Calculated properties

| Compound | Symmetry | Case | Theory | Remark | Result |
|---|---|---|---|---|---|
| hafnon (hafnium(IV) silicate) | - | lanthanum–hydrogen complex (La_{Hf}–H_{i}), lowest-energy structure taken separately for each charge | DD-r²SCAN | the supercell may bias an open shell's anisotropy; not checked against measurements | biaxial strain coefficient of the formation energy ((001) plane, tensile strain positive) in charge state +1, Fermi energy at the valence-band maximum -337 meV/%; strain sensitivity of the defect formation energy under [100] uniaxial tensile stress, signed minimum over orientations (q = +1, Fermi level at VBM) -186 meV/%; strain coefficient of the formation energy (tension positive) for uniaxial loading along [100] with free lateral relaxation, most positive over orientations, charge +1, Fermi level at EV -133 meV/% |
| β-Ga2O3 | C2/m | Ca on Ga's site next to Mg on Ga's site, in its lowest form at each charge | HSEsol | the pair may not be bound; the supercell may bias an open shell's anisotropy; not checked against measurements | biaxial strain coefficient of the formation energy ((001) plane, tensile strain positive) in charge state -1, Fermi energy at the valence-band maximum -293 meV/%; strain derivative of the defect formation energy under uniaxial tension along [100], charge state -1, Fermi level at the VBM -66 meV/% |
| monoclinic hafnium dioxide | - | niobium–tin complex (Nb_{Hf}–Sn_{Hf}), lowest-energy structure taken separately for each charge | HSE06 hybrid DFT | the supercell may bias an open shell's anisotropy; not checked against measurements | biaxial strain coefficient of the formation energy, (001) plane, tensile strain positive, charge state q = 0 70 meV/%; dE_f/dε (uniaxial stress ∥ [100], tensile ε > 0, q = 0) 13 meV/% |
| alpha-Al2O3 | R-3c | Ge on Al's site next to Zn on Al's site, in its lowest form at each charge | r2SCAN meta-GGA | the supercell may bias an open shell's anisotropy; not checked against measurements | biaxial strain coefficient of the formation energy ((001) plane, tensile strain positive) in charge state +1, Fermi energy at the valence-band maximum -74 meV/%; strain sensitivity of the defect formation energy under [100] uniaxial tensile stress, signed minimum over orientations (q = +1, Fermi level at VBM) -48 meV/%; strain coefficient of the formation energy (tension positive) for uniaxial loading along [100] with free lateral relaxation, most positive over orientations, charge +1, Fermi level at EV -6 meV/% |
| α-quartz SiO2 | P3221 | Hf on Si's site next to N on O's site, in its lowest form at each charge | HSE06 hybrid DFT | the pair may not be bound; the supercell may bias an open shell's anisotropy; not checked against measurements | biaxial strain coefficient of the formation energy, (001) plane, tensile strain positive, charge state q = 0 -101 meV/%; minimum ∂E_form/∂ε over orientations, uniaxial tension along [100] with lateral relaxation, charge state 0 -81 meV/%; strain derivative of the defect formation energy for uniaxial stress along [100] (tensile strain positive), charge state 0, maximum over defect orientations 8 meV/% |
| baddeleyite (zirconium oxide) | - | gallium–nitrogen complex (Ga_{Zr}–N_{O}), lowest-energy structure taken separately for each charge | r2SCAN meta-GGA | the supercell may bias an open shell's anisotropy; not checked against measurements | biaxial strain coefficient of the formation energy ((001) plane, tensile strain positive) in charge state +3, Fermi energy at the valence-band maximum -70 meV/%; strain derivative of the defect formation energy under uniaxial tension along [100], charge state +3, Fermi level at the VBM 4 meV/% |